With HSE06 ΔSCF on r²SCAN geometries, we obtain for a Li_Zn-H_i pair in monoclinic ZnGaInO4 (P2/m, #10) (Ga and Zn ordered in rows, charge 0, atom: Li with 1 H at 1.82 Å and 5 O at 1.89 to 2.19 Å, part of the defect) (remark: such values missed their lab check, which had only other elements) a Li 1s core-level binding energy shift relative to substitutional Li on the Zn site in charge state -1 of 0.78 eV.

Calculations on the reaction O-H* + SiMe3(OMe) → O-SiMe3* + MeOH (SiMe3(OMe) = methoxytrimethylsilane) on amorphous SiO2 with 4.1 OH per nm² (1.45 nm² cell) with ωB97M-V//r²SCAN+rVV10 (remark: r2SCAN+rVV10 missed its lab check on barriers; one patch of a glass that a learned potential made; the slab has a lower form) yield an Ea from the adsorbed state of 1.46 eV and a saddle-point energy relative to the isolated reactants of 0.37 eV.